formula  symmetry  case  theory  calculated band gap [eV]
Ca4Sn2SeS7  Pm, monoclinic  -  DFT-PBEsol  0.53
MgSc2Cd  Fm-3m  on the lattice of MgSc2In  TPSS  0.00